Co13Ni3 [Amm2] was studied in EV93, where its DOS within ~0.4 eV of E_F equals 0.908 states/eV per atom, its spin polarisation near the Fermi level equals -68.63 % and its largest local spin magnetic moment μ_spin equals 1.703 Bohr magnetons.
Bi substituting for Ge in La4Ge3 [I-43d] (1 in 12) was studied in MS-PBEl (remark: doubtful), where its DOS within ~0.4 eV of E_F equals 0.578 states/eV per atom.
Au_Mg^{0} in MgAu5Al [P4/mmm, tetragonal] (28 atoms per supercell) was studied in OFR2, where its DOS within ~0.4 eV of E_F equals 0.304 states/eV per atom.
Within HSE06 hybrid DFT, Y_In in D019 Ti3In [P63/mmc, hexagonal] (1 out of 6) is found to have a DOS within ~0.4 eV of E_F of 0.663 states/eV per atom.
Ag_Ti in C15 TiCo2 (1 out of 16) was studied in DFT-LDA, where its DOS within ~0.4 eV of E_F equals 1.386 states/eV per atom.
Within WC, Mg_Cr (12-fold site) in chromium (Cr) [Pm-3n, cubic] (12.5% Mg doping) is found to have a DOS within ~0.4 eV of E_F of 0.858 states/eV per atom.
Nb_Co in PdCoO2 delafossite (1 out of 7) was studied in r2SCAN meta-GGA (remark: doubtful: the average over energy may be far from the value at the Fermi level itself, and can even change the other way), where its DOS within ~0.4 eV of E_F equals 0.364 states/eV per atom.
C_i^{0} in CaMgCu [P4/nmm, tetragonal] (48 atoms per supercell) was studied in DFT (PBEsol), where its DOS within ~0.4 eV of E_F equals 0.583 states/eV per atom.
Within MN15-L, Nb5B2P [I4/mcm, tetragonal] is found to have a DOS within ~0.4 eV of E_F of 0.280 states/eV per atom.
Within DFT (PBEsol), Va_Zr^{0} in Mg3Zr2Ga3 [Pmmm, orthorhombic] (32 atoms per supercell) is found to have a DOS within ~0.4 eV of E_F of 0.371 states/eV per atom.
Within r2SCAN meta-GGA, Hf6MnZn5 [Immm] is found to have a DOS within ~0.4 eV of E_F of 0.430 states/eV per atom.
Va_Au^{0} in La2Ni3AuAs4 [P-4m2, tetragonal] (40 atoms per supercell) was studied in r2SCAN meta-GGA, where its DOS within ~0.4 eV of E_F equals 0.438 states/eV per atom.
Within r²SCAN+SOC, a neutral Y vacancy in LaYAl2 [Fm-3m] (32-atom cell) is found to have a DOS within ~0.4 eV of E_F of 0.460 states/eV per atom.
Va_O^{0} (site 2 of 3) in NbTi3O8 [Immm, orthorhombic] (36 atoms per supercell) was studied in OFR2, where its DOS within ~0.4 eV of E_F equals 0.547 states/eV per atom.
Within MGGAC, Au7Sb3 [P-1, triclinic] is found to have a DOS within ~0.4 eV of E_F of 0.345 states/eV per atom.
Co_Ni^{0} in NiCo2Te4 [I41/amd, tetragonal] (28 atoms per supercell) was studied in DFT-LDA, where its DOS within ~0.4 eV of E_F equals 0.574 states/eV per atom.
Ru_Ni^{0} (12-fold site) in La6RuNi4Al3Sn [P-6m2, hexagonal] (30 atoms per supercell) was studied in SG4 (remark: doubtful: the average over energy may be far from the value at the Fermi level itself, and can even change the other way), where its DOS within ~0.4 eV of E_F equals 0.900 states/eV per atom.
Within r²SCAN+rVV10, VCoPtPd [I-4m2, tetragonal] (remark: doubtful) is found to have a DOS within ~0.4 eV of E_F of 0.666 states/eV per atom, a spin polarisation near the Fermi level of -53.48 % and a largest local spin magnetic moment μ_spin of 1.856 Bohr magnetons.
Within optB86b-vdW, MoPd5Ag2 [I4/mmm, tetragonal] is found to have a DOS within ~0.4 eV of E_F of 0.759 states/eV per atom.
Va_Ba^{0} (site 1 of 2) in Ba3YNb2O9 [P-3m1, trigonal] (30 atoms per supercell) was studied in DFT (PBEsol), where its DOS within ~0.4 eV of E_F equals 0.000 states/eV per atom.
Within r2SCAN meta-GGA, Pd_Pt (site 2 of 3) in Pt5Zn [P4/mmm, tetragonal] (1 out of 20) is found to have a DOS within ~0.4 eV of E_F of 1.001 states/eV per atom.
Within optB86b-vdW, Pd3Ga [P63/mmc, hexagonal] is found to have a DOS within ~0.4 eV of E_F of 0.805 states/eV per atom.
B_C in Mo2AlC [R3m, rhombohedral] (14.3% B doping) was studied in OFR2, where its DOS within ~0.4 eV of E_F equals 0.560 states/eV per atom.
Within HSE06+D3(BJ), Ge_Sn in HfTaSn2S8 [C2/m, monoclinic] (1 out of 4) is found to have a DOS within ~0.4 eV of E_F of 0.154 states/eV per atom.